DFT results

TaS2, 2D form
functional: PBE+D3(BJ)
unit-cell edge length a: 3.311 Å
mean nearest-neighbour distance: 2.474 Å
thickness d from the bottommost to the topmost atom: 3.140 Å

Fe2SeTe (P-6m2)
functional: DFT (PBE)
N(E) within ~0.4 eV of EF: 1.064 states/eV per atom
spin polarization P close to the Fermi level: -43.17 %
maximum local spin moment: 2.236 μ_B

Mg2CdP2 (#115)
functional: DFT (PBEsol)
theoretical density: 3.823 g/cm3
mean nearest-neighbour distance: 2.598 Å
unit-cell edge length a: 3.774 Å
length of lattice vector c: 6.801 Å
mean bond length at the P site for 7-fold coordination: 2.679 Å

HfZrCN (#6), 2/2 SL
functional: DFT (r2SCAN)
ΔEf: -1.57 eV atom⁻¹

SnSSe, 2D form, two monolayers stacked with a 180° twist, selenium above selenium
functional: DFT (LDA)
remark: doubtful
E_vac − E_CBM: 5.66 eV

Ru2Co3Ni3 (P-4m2)
functional: r²SCAN+rVV10
remark: doubtful: it includes the strain energy of another functional's geometry
ΔEf: 0.09 eV atom⁻¹

ZrSnSe4 (C2/m)
functional: r²SCAN+D3(BJ)
N(E) within ~0.4 eV of EF: 0.167 states/eV per atom

Zn2PBr, 2D form, 2L, parallel, top-layer Br over bottom-layer Zn
functional: PBE+D3(BJ)
remark: doubtful: the gap is so narrow that the bands may be crossed or inverted
theoretical smallest direct gap: 0.091 eV

ZrSnS3Te (#3), 2/2 SL
functional: PET-OMAD-S (machine-learned potential)
cell volume per atom: 30.5 Å³/atom

ordered Mg0.25Zn0.25Cd0.5Se (#7), 2/2 SL
functional: DFT (PBE)
cell volume per atom: 27.5 Å³/atom

AgPb (P4/nmm), 2 + 2 superlattice
functional: DFT (PBEsol)
theoretical density: 11.28 g/cm3
mean nearest-neighbour distance: 2.940 Å
unit-cell edge length a: 3.425 Å
length of lattice vector c: 7.903 Å
mean bond length at the Pb site for 12-fold coordination: 3.350 Å
mean bond length at the Ag site for 12-fold coordination: 3.092 Å

ZnPb4 (Ccce)
functional: PET-OMAD-S (machine-learned potential)
cell volume per atom: 28.1 Å³/atom

ZrTiSi2 (Pmn21)
functional: DFT (PBE)
N(E) within ~0.4 eV of EF: 0.384 states/eV per atom

Zr4H7O (#215)
functional: AM05
remark: doubtful: it includes the strain energy of another functional's geometry
ΔEf: -0.99 eV atom⁻¹

cubic BaTiO3 (Pm-3m)
functional: DFT (PBE)
effective mass of electrons: 0.59 mₑ
observed: BaTiO3 (P4mm): electron mass 6.5 m_e (n-type)

PbBi2Te4, 2D form, bilayer, 0° twist, Te atop Te
functional: DFT (LDA)
E_vac − E_VBM: 5.47 eV

Cr2Se2Te, sheet
functional: hybrid DFT (HSE06)
maximum local spin moment: 3.351 μ_B

ordered Al0.5Ga0.5B2N3 (#6), 1/1 SL
functional: MACE-MPA-0 (machine-learned potential)
compression modulus: 279 GPa

NiPdGeSi (#6), 1/1 SL
functional: WC
N(E) within ~0.4 eV of EF: 0.308 states/eV per atom

CsCl-type CsBr
functional: DFT (PBE)
effective mass of electrons: 0.32 mₑ

GaS, 2D form
functional: optB88-vdW
E_vac − E_CBM: 4.05 eV

TaNb2C3 (#8)
functional: DFT (PBE)
N(E) within ~0.4 eV of EF: 0.757 states/eV per atom

Co2NiPdGeSi3 (#6), 2/2 SL
functional: DFT (PBEsol)
ΔEf: -0.56 eV atom⁻¹

PtO2, 2D form, parallel-stacked bilayer with O directly above non-interfacial O
functional: MACE-MPA-0+D3(BJ) (machine-learned potential)
interlayer binding energy Eb of the two sheets: 0.630 J/m2

LiSc (#129), 4/4 SL
functional: DFT (LDA)
cell volume per atom: 20.5 Å³/atom

ordered PbGe0.5Sn0.5 (#115)
functional: DFT (PBEsol)
cell volume per atom: 34.7 Å³/atom

TaVNb2N4 (#25), 1/1 SL
functional: DFT (LDA)
theoretical band-gap energy: 0.00 eV

Bi2SeTe2, 2D form, double layer, interlayer rotation 180°, Te at the Bi top site
functional: hybrid DFT (HSE06)
theoretical smallest direct gap: 0.968 eV

chalcopyrite AgAlSe2
functional: DFT (PBEsol)
ΔEf: -0.57 eV atom⁻¹

LaYCF (#166), 2/2 SL
functional: optB88-vdW
cell volume per atom: 18.0 Å³/atom

YTiC4 (#47)
functional: SevenNet-0 (machine-learned potential)
highest phonon frequency at q = 0 for the cell used in the calculation: 998.4 cm-1

Co2NiPtSi4 (#25), 2/2 SL
functional: PET-OMat-S (machine-learned potential)
cell volume per atom: 12.3 Å³/atom